Computed values

We ran harmonic transition-state theory on RPBE//rev-vdW-DF2 on C2H6* dissociation into C2H5* and H* on the Si-terminated C49-TiSi2(021) surface (a < c < b) and found that its log10 of the forward rate constant in s⁻¹ (200 °C) is -6.4, its log10 of the forward rate constant in s⁻¹ (300 °C) is -3.4, its log10 of the forward rate constant in s⁻¹ (400 °C) is -1.2, its log10 of the backward rate constant in s⁻¹ (300 °C, per site at unit coverages) is -2.5 and its log10 of the reaction probability per collision from the gas (300 °C) is -18.1.
We ran harmonic transition-state theory on rev-vdW-DF2 on the reaction NiCp(NO)* → Ni(Cp)* + NO* on Si-terminated NiSi2(111) (remark: this method missed its lab check on barriers) and found that its log10 of the forward rate constant in s⁻¹ (200 °C) is 8.6, its log10 of the forward rate constant in s⁻¹ (300 °C) is 9.4, its log10 of the forward rate constant in s⁻¹ (400 °C) is 10.0 and its log10 of the reaction probability per collision from the gas (300 °C) is 0.0.
When the CCC_ad → C2_ad + Cad step on the Al-terminated γ-TiAl(110) slab is calculated with harmonic transition-state theory on r2SCAN+rVV10//rev-vdW-DF2 (remark: the same calculation in rev-vdW-DF2 missed its lab check on barriers; the surface itself rearranges; a much lower path may exist; the slab's lower magnetic state isn't used), the log10 of the forward rate constant in s⁻¹ (200 °C) is -5.0, the log10 of the forward rate constant in s⁻¹ (300 °C) is -1.8, the log10 of the forward rate constant in s⁻¹ (400 °C) is 0.5 and the log10 of the backward rate constant in s⁻¹ (300 °C, per site at unit coverages) is 1.9.
When the elementary step SiCl3CH3* + * → SiCl2CH3* + Cl* on Ir(111) is calculated with harmonic transition-state theory on r2SCAN+rVV10//rev-vdW-DF2 (remark: the same calculation in rev-vdW-DF2 missed its lab check on barriers), the log10 of the forward rate constant in s⁻¹ (200 °C) is 7.2, the log10 of the forward rate constant in s⁻¹ (300 °C) is 8.0, the log10 of the forward rate constant in s⁻¹ (400 °C) is 8.6, the log10 of the backward rate constant in s⁻¹ (300 °C, per site at unit coverages) is -5.4 and the log10 of the reaction probability per collision from the gas (300 °C) is -2.2.